Relaxed structures from a DFT study of Se on Si's site at the 90° Shockley partial in Si (Fd-3m)

They can include metastable forms and reference structures, such as a clean host or a free molecule. Learned potentials proposed many of the starting structures, and made any amorphous part.

The defect in the dipole's cell (SeSi575), relaxed in r2SCAN:
576
Lattice="18.8602 -18.9094 0.0129 21.0645 18.9094 -0.0214 0 0 15.3992" pbc="T T T"
Si 19.639 -16.155 0.017
Si 21.828 -15.356 0.018
Si 15.068 -12.999 0.014
Si 21.738 -12.996 0.01
Si 17.289 -12.206 0.015
Si 23.92 -12.161 0.015
Si 10.541 -9.865 0.014
Si 17.255 -9.84 0.008
Si 23.904 -9.819 0.003
Si 19.518 -6.686 0.006
Si 26.13 -6.695 -0.001
Si 8.259 -5.884 0.01
Si 15.066 -5.894 0.003
Si 21.748 -5.897 0.007
Si 28.342 -5.929 0.022
Si 28.385 -3.584 0.031
Si 15.167 -3.528 0.003
Si 21.854 -3.539 0.009
Si 3.68 -2.76 0.02
Si 24.088 -2.75 0.001
Si 17.44 -2.748 0
Si 17.742 -0.399 0.011
Si 1.082 0.393 0.03
Si 19.981 0.4 -0.005
Si 20.263 2.749 0.006
Si 34.015 2.704 0.015
Si 7.34 2.79 0.001
Si 13.745 2.895 0.017
Si 29.333 3.432 0.047
Si 22.513 3.545 0.006
Si 36.224 3.545 0.005
Si 15.955 3.605 0.007
Si 29.361 5.829 0.022
Si 16.016 5.94 0.01
Si 22.619 5.903 0.004
Si 31.607 6.643 -0.001
Si 18.227 6.709 0.003
Si 24.863 6.679 0.007
Si 24.893 9.045 0.004
Si 11.644 9.063 -0.01
Si 18.249 9.056 0.006
Si 13.85 9.826 0.025
Si 20.456 9.848 -0.001
Si 27.128 9.828 0.015
Si 20.422 12.203 -0.003
Si 27.103 12.203 0.002
Si 16.02 12.94 -0.011
Si 22.63 12.993 -0.005
Si 22.536 15.352 -0.007
Si 18.104 16.132 -0.011
Si 3.348 -0.402 0.08
Si 7.63 0.427 0.071
Si 13.826 12.158 0.058
Si 30.598 -2.853 0.157
Si 13.351 0.612 0.263
Si 31.136 -0.609 0.661
Si 11.136 0.616 1.254
Si 33.339 -0.609 1.661
Si 20.682 -9.899 1.802
Si 11.72 -3.424 1.805
Si 10.579 2.867 1.76
Si 16.319 -16.153 1.943
Si 18.522 -15.356 1.943
Si 18.416 -13.002 1.935
Si 25.026 -12.961 1.922
Si 13.896 -12.255 1.938
Si 20.625 -12.228 1.942
Si 13.881 -9.863 1.927
Si 27.19 -9.819 1.905
Si 16.112 -9.058 1.919
Si 29.407 -9.094 1.926
Si 9.43 -9.041 1.943
Si 22.832 -9.029 1.937
Si 29.401 -6.775 1.933
Si 16.163 -6.685 1.938
Si 22.843 -6.682 1.928
Si 9.435 -6.637 1.931
Si 18.4 -5.89 1.914
Si 25.057 -5.902 1.924
Si 11.686 -5.822 1.869
Si 25.143 -3.55 1.928
Si 4.834 -3.537 1.949
Si 18.515 -3.534 1.939
Si 33.748 -2.898 1.928
Si 20.77 -2.751 1.931
Si 14.056 -2.701 1.908
Si 21.051 -0.4 1.913
Si 27.614 -0.425 1.885
Si 23.321 0.393 1.865
Si 37.708 0.398 1.915
Si 23.624 2.742 1.919
Si 4.077 2.755 1.932
Si 16.969 2.756 1.937
Si 32.732 3.385 1.931
Si 19.196 3.545 1.934
Si 25.917 3.492 1.916
Si 6.227 3.606 1.905
Si 12.713 3.73 1.921
Si 32.72 5.801 1.92
Si 19.298 5.901 1.93
Si 25.99 5.868 1.921
Si 12.735 6.037 1.931
Si 14.95 6.739 1.935
Si 21.523 6.697 1.929
Si 8.343 6.768 1.862
Si 28.267 9.029 1.938
Si 14.954 9.066 1.946
Si 21.555 9.056 1.927
Si 17.153 9.847 1.929
Si 23.781 9.845 1.926
Si 17.117 12.19 1.928
Si 23.755 12.21 1.924
Si 19.309 12.987 1.923
Si 25.979 13.007 1.927
Si 19.21 15.337 1.915
Si 21.396 16.14 1.916
Si 21.081 18.499 1.926
Si 31.593 -6.011 2.021
Si 27.359 -2.781 1.958
Si 7.057 -2.707 1.956
Si 14.532 -0.373 2.01
Si 4.479 0.41 2.001
Si 16.75 0.401 1.961
Si 30.384 2.648 2.032
Si 28.252 6.63 1.961
Si 31.574 -3.686 2.09
Si 6.793 -0.341 2.107
Si 29.811 0.341 2.323
Si 11.235 -0.342 3.462
Si 34.247 0.33 3.678
Si 9.469 3.683 3.695
Si 26.098 -9.066 3.839
Si 12.775 -9.028 3.847
Si 26.094 -6.739 3.85
Si 12.79 -6.63 3.825
Si 24.087 -2.738 3.848
Si 10.659 -2.648 3.753
Si 24.307 -0.391 3.824
Si 36.563 -0.421 3.785
Si 1.103 0.4 3.847
Si 26.52 0.382 3.776
Si 33.977 2.693 3.829
Si 13.687 2.783 3.828
Si 22.527 3.54 3.845
Si 36.199 3.514 3.837
Si 22.631 5.904 3.848
Si 9.451 6.008 3.764
Si 24.877 6.683 3.844
Si 24.911 9.059 3.846
Si 20.413 12.193 3.848
Si 27.147 12.251 3.847
Si 22.62 12.983 3.846
Si 22.518 15.339 3.841
Si 18.108 16.143 3.839
Si 19.646 -16.151 3.87
Si 21.834 -15.353 3.871
Si 15.049 -13.029 3.859
Si 21.74 -13.004 3.863
Si 17.275 -12.26 3.862
Si 23.929 -12.197 3.858
Si 10.548 -9.869 3.863
Si 17.061 -9.941 3.86
Si 23.902 -9.854 3.855
Se 19.479 -9.058 3.857
Si 19.546 -6.483 3.853
Si 28.31 -6.037 3.854
Si 15.052 -5.869 3.863
Si 21.784 -5.876 3.855
Si 8.322 -5.804 3.864
Si 28.331 -3.729 3.863
Si 34.816 -3.613 3.88
Si 15.126 -3.491 3.869
Si 21.864 -3.528 3.851
Si 8.311 -3.389 3.854
Si 3.655 -2.77 3.865
Si 17.417 -2.744 3.866
Si 3.335 -0.409 3.871
Si 17.726 -0.394 3.922
Si 13.432 0.425 3.901
Si 19.999 0.395 3.872
Si 20.276 2.747 3.855
Si 26.993 2.706 3.877
Si 7.295 2.891 3.857
Si 15.903 3.554 3.857
Si 29.359 5.824 3.916
Si 15.993 5.906 3.859
Si 31.61 6.636 3.855
Si 18.209 6.688 3.853
Si 11.643 6.774 3.852
Si 18.237 9.038 3.85
Si 11.639 9.093 3.859
Si 13.857 9.816 3.878
Si 20.445 9.837 3.852
Si 27.15 9.859 3.855
Si 13.841 12.139 3.91
Si 16.019 12.955 3.862
Si 30.465 -2.869 4.025
Si 29.327 3.427 3.98
Si 7.704 0.601 4.123
Si 29.91 -0.617 4.53
Si 9.908 0.607 5.124
Si 27.697 -0.609 5.522
Si 10.446 2.851 5.628
Si 11.71 -3.434 5.739
Si 33.413 -0.434 5.715
Si 37.695 0.39 5.705
Si 8.358 6.749 5.714
Si 21.102 18.506 5.744
Si 16.295 -16.162 5.787
Si 18.505 -15.368 5.795
Si 18.407 -13.012 5.795
Si 25.025 -12.946 5.797
Si 13.939 -12.209 5.785
Si 20.618 -12.241 5.786
Si 13.902 -9.834 5.773
Si 27.198 -9.828 5.761
Si 29.402 -9.064 5.795
Si 9.429 -9.047 5.79
Si 16.13 -9.045 5.803
Si 22.822 -9.047 5.776
Si 16.176 -6.681 5.78
Si 22.825 -6.704 5.786
Si 29.397 -6.742 5.802
Si 9.434 -6.646 5.786
Si 31.602 -6.001 5.844
Si 18.411 -5.893 5.802
Si 25.035 -5.935 5.777
Si 11.68 -5.831 5.764
Si 4.818 -3.554 5.781
Si 25.092 -3.6 5.777
Si 18.529 -3.541 5.778
Si 27.301 -2.891 5.768
Si 20.782 -2.752 5.778
Si 33.704 -2.796 5.785
Si 7.027 -2.71 5.771
Si 14.017 -2.695 5.819
Si 21.068 -0.402 5.79
Si 4.318 0.403 5.823
Si 16.592 0.407 5.845
Si 23.306 0.406 5.771
Si 16.957 2.75 5.784
Si 4.081 2.767 5.785
Si 23.604 2.754 5.78
Si 19.192 3.538 5.776
Si 25.877 3.529 5.78
Si 32.856 3.505 5.787
Si 6.236 3.628 5.801
Si 12.659 3.584 5.754
Si 12.703 5.929 5.762
Si 19.297 5.897 5.776
Si 25.975 5.895 5.78
Si 32.782 5.879 5.776
Si 14.916 6.696 5.785
Si 21.525 6.688 5.773
Si 28.23 6.665 5.81
Si 14.937 9.035 5.8
Si 21.555 9.048 5.773
Si 28.258 9.05 5.787
Si 17.144 9.815 5.777
Si 23.781 9.833 5.772
Si 17.12 12.157 5.773
Si 23.75 12.197 5.769
Si 19.305 12.986 5.772
Si 25.972 12.992 5.77
Si 19.215 15.343 5.766
Si 21.403 16.143 5.767
Si 20.672 -9.915 5.916
Si 31.578 -3.679 5.898
Si 6.528 -0.376 5.883
Si 14.268 -0.334 5.946
Si 30.634 2.678 5.89
Si 31.23 0.37 6.176
Si 9.814 -0.373 7.309
Si 26.777 0.333 7.538
Si 10.408 -2.681 7.597
Si 24.455 -0.408 7.638
Si 34.517 0.37 7.602
Si 9.465 3.676 7.587
Si 9.441 5.999 7.642
Si 19.64 -16.155 7.721
Si 21.829 -15.357 7.723
Si 15.067 -13 7.716
Si 21.739 -12.998 7.719
Si 17.289 -12.207 7.719
Si 23.921 -12.16 7.709
Si 10.541 -9.866 7.72
Si 17.256 -9.841 7.717
Si 23.904 -9.818 7.712
Si 12.773 -9.053 7.701
Si 19.472 -9.043 7.724
Si 26.114 -9.035 7.687
Si 12.812 -6.667 7.675
Si 19.518 -6.687 7.716
Si 26.13 -6.695 7.701
Si 8.259 -5.884 7.71
Si 15.066 -5.895 7.708
Si 21.748 -5.897 7.71
Si 28.342 -5.929 7.723
Si 28.385 -3.584 7.73
Si 34.807 -3.635 7.685
Si 8.185 -3.511 7.699
Si 15.168 -3.529 7.704
Si 21.854 -3.539 7.708
Si 3.68 -2.76 7.721
Si 24.088 -2.75 7.699
Si 17.441 -2.749 7.706
Si 17.743 -0.4 7.715
Si 36.725 -0.413 7.664
Si 1.083 0.392 7.73
Si 19.982 0.4 7.694
Si 20.264 2.749 7.705
Si 27.025 2.694 7.667
Si 34.015 2.704 7.715
Si 7.34 2.79 7.702
Si 13.745 2.895 7.716
Si 29.332 3.432 7.746
Si 22.513 3.545 7.705
Si 36.224 3.545 7.706
Si 15.955 3.605 7.706
Si 29.361 5.829 7.722
Si 16.016 5.941 7.709
Si 22.619 5.903 7.704
Si 31.607 6.643 7.7
Si 11.646 6.741 7.683
Si 18.227 6.71 7.703
Si 24.863 6.678 7.706
Si 24.893 9.045 7.703
Si 11.644 9.063 7.691
Si 18.249 9.056 7.704
Si 13.849 9.826 7.725
Si 20.456 9.848 7.698
Si 27.128 9.828 7.714
Si 20.422 12.203 7.696
Si 27.103 12.203 7.701
Si 16.02 12.94 7.689
Si 22.63 12.993 7.695
Si 22.536 15.352 7.693
Si 18.104 16.132 7.69
Si 3.349 -0.402 7.782
Si 7.63 0.427 7.772
Si 13.826 12.158 7.758
Si 30.599 -2.854 7.858
Si 13.35 0.613 7.962
Si 31.136 -0.61 8.361
Si 11.136 0.617 8.954
Si 33.34 -0.606 9.362
Si 11.719 -3.424 9.506
Si 10.579 2.868 9.459
Si 16.323 -16.149 9.643
Si 18.523 -15.348 9.644
Si 18.42 -12.992 9.641
Si 25.022 -12.958 9.622
Si 13.894 -12.255 9.639
Si 20.626 -12.199 9.636
Si 13.887 -9.863 9.63
Si 20.599 -9.844 9.632
Si 27.19 -9.819 9.609
Si 16.127 -9.061 9.641
Si 29.407 -9.095 9.628
Si 9.425 -9.041 9.645
Si 22.804 -9.038 9.632
Si 29.401 -6.775 9.633
Si 16.165 -6.686 9.64
Si 22.835 -6.688 9.633
Si 9.434 -6.637 9.63
Si 18.41 -5.904 9.639
Si 25.05 -5.906 9.625
Si 11.686 -5.823 9.569
Si 25.141 -3.554 9.627
Si 4.834 -3.537 9.649
Si 18.519 -3.539 9.639
Si 33.749 -2.897 9.629
Si 14.057 -2.701 9.608
Si 20.77 -2.749 9.629
Si 21.049 -0.398 9.612
Si 27.612 -0.426 9.584
Si 23.321 0.391 9.563
Si 37.709 0.4 9.615
Si 23.623 2.741 9.618
Si 4.076 2.755 9.636
Si 16.968 2.758 9.637
Si 32.732 3.385 9.631
Si 19.195 3.546 9.632
Si 25.916 3.491 9.615
Si 6.225 3.608 9.605
Si 12.713 3.73 9.621
Si 32.719 5.8 9.621
Si 19.298 5.901 9.629
Si 25.989 5.867 9.621
Si 12.735 6.038 9.631
Si 14.95 6.74 9.634
Si 21.522 6.697 9.628
Si 8.341 6.768 9.561
Si 28.263 9.029 9.639
Si 14.955 9.067 9.645
Si 21.555 9.056 9.626
Si 17.154 9.847 9.629
Si 23.78 9.845 9.625
Si 17.117 12.19 9.627
Si 23.755 12.209 9.624
Si 19.309 12.987 9.623
Si 25.979 13.006 9.627
Si 19.211 15.337 9.615
Si 21.396 16.14 9.616
Si 21.08 18.499 9.627
Si 31.594 -6.011 9.722
Si 27.357 -2.783 9.657
Si 7.057 -2.708 9.657
Si 14.531 -0.372 9.709
Si 4.48 0.409 9.702
Si 16.748 0.404 9.661
Si 30.383 2.646 9.732
Si 28.25 6.629 9.66
Si 31.575 -3.686 9.791
Si 6.793 -0.342 9.807
Si 29.809 0.339 10.022
Si 11.234 -0.341 11.162
Si 34.251 0.335 11.378
Si 9.468 3.684 11.394
Si 26.088 -9.067 11.539
Si 12.773 -9.031 11.547
Si 26.093 -6.74 11.55
Si 12.791 -6.631 11.524
Si 24.075 -2.757 11.547
Si 10.658 -2.647 11.453
Si 24.296 -0.403 11.523
Si 36.564 -0.419 11.484
Si 1.103 0.402 11.546
Si 26.513 0.371 11.476
Si 33.985 2.702 11.528
Si 13.686 2.783 11.527
Si 22.525 3.54 11.544
Si 36.208 3.53 11.536
Si 22.629 5.903 11.547
Si 9.449 6.009 11.464
Si 24.876 6.682 11.544
Si 24.908 9.058 11.546
Si 20.413 12.193 11.548
Si 27.146 12.25 11.547
Si 22.62 12.983 11.546
Si 22.518 15.339 11.54
Si 18.108 16.144 11.538
Si 19.647 -16.148 11.569
Si 21.832 -15.344 11.57
Si 15.061 -13.012 11.558
Si 21.732 -12.992 11.563
Si 17.283 -12.214 11.561
Si 23.924 -12.192 11.557
Si 10.545 -9.871 11.563
Si 17.259 -9.85 11.559
Si 23.888 -9.849 11.555
Si 19.482 -9.058 11.557
Si 19.521 -6.699 11.555
Si 28.308 -6.038 11.554
Si 15.052 -5.869 11.563
Si 21.744 -5.901 11.555
Si 8.321 -5.805 11.564
Si 28.33 -3.731 11.563
Si 34.817 -3.612 11.58
Si 15.128 -3.492 11.569
Si 21.848 -3.547 11.551
Si 8.31 -3.39 11.554
Si 3.654 -2.77 11.564
Si 17.421 -2.741 11.566
Si 3.335 -0.41 11.571
Si 17.725 -0.392 11.621
Si 13.431 0.426 11.6
Si 19.997 0.396 11.571
Si 20.274 2.748 11.554
Si 26.986 2.699 11.576
Si 7.295 2.893 11.556
Si 15.903 3.557 11.557
Si 29.355 5.821 11.616
Si 15.993 5.908 11.559
Si 31.607 6.634 11.554
Si 18.209 6.688 11.552
Si 11.642 6.774 11.552
Si 18.238 9.038 11.55
Si 11.642 9.093 11.558
Si 13.859 9.816 11.578
Si 20.446 9.837 11.552
Si 27.146 9.859 11.555
Si 13.842 12.139 11.61
Si 16.02 12.955 11.562
Si 30.464 -2.87 11.725
Si 29.323 3.422 11.679
Si 7.704 0.602 11.823
Si 29.908 -0.618 12.23
Si 9.907 0.608 12.823
Si 27.694 -0.613 13.223
Si 10.446 2.852 13.327
Si 11.709 -3.433 13.437
Si 33.414 -0.431 13.413
Si 37.696 0.392 13.404
Si 8.355 6.749 13.414
Si 21.101 18.507 13.442
Si 16.298 -16.158 13.486
Si 18.506 -15.36 13.492
Si 18.41 -13.001 13.488
Si 25.021 -12.944 13.496
Si 13.937 -12.207 13.483
Si 20.617 -12.209 13.49
Si 20.588 -9.854 13.485
Si 13.91 -9.831 13.47
Si 27.197 -9.827 13.457
Si 22.793 -9.056 13.481
Si 29.402 -9.064 13.492
Si 9.425 -9.048 13.487
Si 16.145 -9.047 13.478
Si 16.179 -6.68 13.478
Si 22.817 -6.71 13.48
Si 29.398 -6.742 13.501
Si 9.433 -6.647 13.485
Si 31.602 -6.001 13.543
Si 18.422 -5.902 13.477
Si 25.028 -5.94 13.475
Si 11.679 -5.831 13.462
Si 4.818 -3.554 13.48
Si 25.089 -3.605 13.478
Si 18.532 -3.543 13.478
Si 27.299 -2.895 13.468
Si 33.704 -2.794 13.483
Si 7.027 -2.71 13.47
Si 14.018 -2.694 13.517
Si 20.782 -2.749 13.478
Si 21.067 -0.4 13.49
Si 4.319 0.404 13.521
Si 16.59 0.411 13.544
Si 23.305 0.404 13.472
Si 4.08 2.768 13.481
Si 16.956 2.752 13.483
Si 23.602 2.753 13.48
Si 19.192 3.539 13.476
Si 25.875 3.528 13.481
Si 32.857 3.506 13.486
Si 6.235 3.63 13.5
Si 12.659 3.584 13.454
Si 12.703 5.929 13.462
Si 19.296 5.898 13.476
Si 25.973 5.893 13.479
Si 32.782 5.88 13.475
Si 14.916 6.696 13.485
Si 21.524 6.688 13.473
Si 28.228 6.664 13.51
Si 14.938 9.035 13.5
Si 21.555 9.048 13.474
Si 28.254 9.049 13.486
Si 17.146 9.815 13.476
Si 23.78 9.833 13.472
Si 17.121 12.157 13.472
Si 23.75 12.197 13.468
Si 19.305 12.986 13.471
Si 25.972 12.991 13.47
Si 19.215 15.343 13.466
Si 21.403 16.144 13.466
Si 31.579 -3.678 13.597
Si 6.527 -0.376 13.582
Si 14.267 -0.333 13.646
Si 30.634 2.678 13.589
Si 31.23 0.37 13.875
Si 9.814 -0.373 15.008
Si 26.778 0.333 15.239
Si 10.408 -2.681 15.295
Si 24.455 -0.408 15.34
Si 34.516 0.37 15.302
Si 9.465 3.676 15.287
Si 9.441 5.999 15.34
Si 12.773 -9.051 15.392
Si 19.471 -9.042 15.397
Si 26.114 -9.035 15.382
Si 12.811 -6.666 15.373
Si 34.807 -3.635 15.383
Si 8.185 -3.511 15.397
Si 36.725 -0.413 15.362
Si 27.025 2.694 15.367
Si 11.646 6.741 15.382
